Simulation summary

When substitutional Ti on the Al sublattice at the Σ7 (321)/[-111] STGB in CsCl-type NiAl (0.92 nm² per solute atom) is calculated with RPBE (remark: not checked against measurements), the segregation energy at the most stable site, relative to a substitutional site in bulk NiAl (negative = favorable segregation) is -0.28 eV.
We ran RPBE on O diffusion along the symmetric tilt grain boundary of hcp Ti with boundary plane (11-21) and tilt axis [1-100] (remark: the same calculation in r2SCAN missed its lab check) and found that its segregation energy relative to the most stable site in bulk Ti (negative = favourable) is -0.01 eV.
When an O atom (bonded to 3 In at 2.02 to 2.12 Å) (the higher in coupling of 2 such) in amorphous form of In₂O₃ (defect-free quenched configuration #6) is calculated with r2SCAN with semicore states (remark: such values missed their lab check; a learned potential made the glass), the C_Q(¹⁷O) is 6.05 MHz.
When an O atom (bonded to 2 In, 1 Ga and 1 Zn at 1.89 to 2.27 Å) in a-InGaZnO (In:Ga:Zn = 2:3:1) (defect-free quenched configuration #6) is calculated with r2SCAN with semicore states (remark: such values missed their lab check; a learned potential made the glass), the C_Q(¹⁷O) is -3.16 MHz.
When the reaction O2* → 2 O* on Ru(0001) precovered with 3.1 Me-amd per nm² (1.59 nm² cell, Me-amd: N,N'-dimethylacetamidinate) is calculated with harmonic transition-state theory on rev-vdW-DF2 (remark: this method missed its lab check on clean surfaces' barriers; any barrier to entering the layer is left out), the common logarithm of the reaction probability per surface collision from the gas phase at 300 °C, layer blocking not included is 0.0.
When the Pd_Y defect in monoclinic yttrium aluminum nitride YAl₃N₄ in Cm (ordered alloy) is calculated with DD-RSH-CAM, the shortest Pd–N bond length, q = -1 is 2.11 Å, the Pd off-site displacement, q = -1 is 0.09 Å, the shortest Pd–N bond length, q = -2 is 2.10 Å, the Pd off-site displacement, q = -2 is 0.48 Å, the shortest Pd–N bond length, q = -3 is 2.07 Å and the Pd off-site displacement, q = -3 is 0.72 Å.
When the F_O–Al_Si complex in hafnon (HfSiO₄) (q = -1, S = 1/2, approximate Cs symmetry) is calculated with DD-PBE0 on HSE06 geometries (remark: this charge is never the stable one), the combined contribution of all aluminum atoms to the net spin magnetisation is 0.00 electrons, the combined contribution of all fluorine atoms to the net spin magnetisation is 0.05 electrons, the combined contribution of all hafnium atoms to the net spin magnetisation is 0.70 electrons, the combined contribution of all oxygen atoms to the net spin magnetisation is 0.22 electrons and the combined contribution of all silicon atoms to the net spin magnetisation is 0.03 electrons.
We ran DD-r2SCAN on the Asᵢ defect in cubic GaAs (spin magnetic moments of 1 and 0 μB in charge states 0 and -1, respectively, metastable in charge state 0) and found that its acceptor ionization energy (0/1−) is 0.92 eV and its (0/1−) acceptor level below the conduction band is 0.43 eV.
We ran r2SCAN with semicore states on an In atom (bonded to 5 O at 2.09 to 2.22 Å) in amorphous In-Ga mixed oxide with a molar In-to-Ga ratio of 1:2 (defect-free quenched configuration #8) (remark: such values missed their lab check, which had only other elements; a learned potential made the glass) and found that its ¹¹⁵In quadrupolar coupling constant C_Q is -212 MHz.
When Ru(C5H5)2/InAs(110) (clean surface) (0.64 intact molecules per nm²) is calculated with r2SCAN+rVV10, the min. d(C–In), adsorbate C to surface In is 2.78 Å, the largest change in Ru-C bond length on adsorption is -0.016 Å and the largest change in C-C bond length on adsorption is 0.014 Å.
We ran PBEsol on rescaled r2SCAN geometries on a single F atom inserted into amorphous Ru₇₂B₂₈ (in one cell, at the highest saddle of the easiest endless path, with nearby atoms Ru 2.05, B 2.18, Ru 2.23, Ru 2.26, Ru 2.27, Ru 2.48 Å away, without zero-point energy) (remark: not checked against measurements; for H in metallic glasses such barriers are mostly above the measured ones; a learned potential made the glass) and found that its permeability activation energy E_Φ per atom referenced to F₂(g) is 1.44 eV.
When the W_In defect in rhombohedral zinc indium gallium oxide ZnInGaO₄ in R3m (ordered host, 1×10²⁰ defects per cm³ in charge state +3, excluding free-carrier scattering) is calculated with HSE06 (partly with r2SCAN force constants) + T-matrix and Boltzmann transport (remark: the same calculation in r2SCAN missed its lab check on dopants that give free carriers; the defect's scattering is probably a little low; the change in the bonds probably reaches beyond the atoms calculated; the real, disordered material conducts heat much less well), the average rate of phonon scattering by defects at 1 THz from bond-stiffness changes alone is 2.4 ns⁻¹ and the average rate of phonon scattering by defects at 1.5 THz from bond-stiffness changes alone is 53 ns⁻¹.